With MGGAC, we obtain for RhPSe (space group P213) a calculated band-gap energy of 1.7 eV.
Calculations on ZnCaSi2N4 (space group I-4) with r2SCAN yield a calculated band-gap energy of 3.2 eV.
With AM05, we obtain for Mo2RhAl9 (space group P312) a calculated band-gap energy of 0.0 eV.
With r2SCAN+D3(BJ)-ATM, we obtain for MgSc2HfO6 (space group R3) a calculated band-gap energy of 5.1 eV.
With LDA, we obtain for CsRbZn2Sb2 (space group P-3m1) a calculated band-gap energy of 0.3 eV.
Calculations on ordered Sr0.75Ca1.25As (space group C2) (+3.38% shear deformation between [010] and [001]) with PBEsol yield a calculated band-gap energy of 0.0 eV.
Calculations on Ca2PbBr6 (space group C2/m) (-1.2% biaxial strain in the (001) plane) with HSE06+D3(BJ) yield a calculated band-gap energy of 4.3 eV.
With HSEsol, we obtain for GaCuRh2 (space group Fm-3m) a calculated band-gap energy of 0.0 eV.